Calculations on Bi5AlY4 in I4/m, no. 87 (keeping the Y4AlSb5 lattice) with HSE yield a theoretical band-gap energy of 0.00 eV.
With r²SCAN, we obtain for In2B2PSb3 in P-4m2, no. 115 a bulk modulus B of 72 GPa.